First-principles data

silicon carbide (SiC) (space group P63mc), brittle cleavage parallel to the (10-10) crystallographic plane, 4H, initial layer spacing at the cut 0.89 Å, two (Si+C)-terminated surfaces by r2SCAN meta-GGA → number of broken bonds per unit area 12.9 per nm², longitudinal elastic constant normal to the plane 528 GPa
magnesium fluoride (MgF2) (space group P42/mnm), brittle cleavage parallel to the (110) crystallographic plane, rutile phase, fluorine termination on both faces, cut through a 0.69 Å interlayer gap by r2SCAN meta-GGA → number of broken bonds per unit area 10.1 per nm², longitudinal elastic constant normal to the plane 228 GPa
barium titanate (BaTiO3) (space group P4mm), brittle cleavage parallel to the (100) crystallographic plane, tetragonal perovskite structure, cut between atomic planes 1.99 Å apart, with Ti and O outermost on one side and Ba and O on the other by r2SCAN meta-GGA (remark: in r2SCAN the structure is unstable, or nearly so, even before it's strained) → number of broken bonds per unit area 24.5 per nm²
MgO (space group Fm-3m), cleavage on the (100) plane, cut between atomic planes 2.10 Å apart, with Mg and O outermost on both sides by r2SCAN meta-GGA → number of broken bonds per unit area 22.7 per nm², longitudinal elastic constant normal to the plane 319 GPa
titanium nitride (TiN) (space group Fm-3m), brittle cleavage parallel to the (210) crystallographic plane, cleavage across an interplanar gap of 0.95 Å, exposing Ti and N atoms on each side by r2SCAN meta-GGA → number of broken bonds per unit area 30.0 per nm², longitudinal elastic constant normal to the plane 587 GPa
platinum dialuminide (PtAl2) (space group Fm-3m), brittle cleavage parallel to the (111) crystallographic plane, C1 (fluorite) structure, split across an interplanar gap of 1.70 Å, exposing aluminum on each side by r2SCAN meta-GGA → number of broken bonds per unit area 33.2 per nm², longitudinal elastic constant normal to the plane 210 GPa
tungsten disilicide (WSi2) (space group I4/mmm), brittle cleavage parallel to the (100) crystallographic plane, C11b, W–Si/W–Si cleavage, interplanar distance 1.61 Å at the cut by r2SCAN meta-GGA → number of broken bonds per unit area 47.9 per nm², longitudinal elastic constant normal to the plane 457 GPa
tungsten carbide (WC) (space group P-6m2), brittle cleavage parallel to the (11-20) crystallographic plane, WC structure, interlayer spacing of 1.46 Å at the cut, mixed W/C termination on both faces by r2SCAN meta-GGA → number of broken bonds per unit area 28.0 per nm², longitudinal elastic constant normal to the plane 737 GPa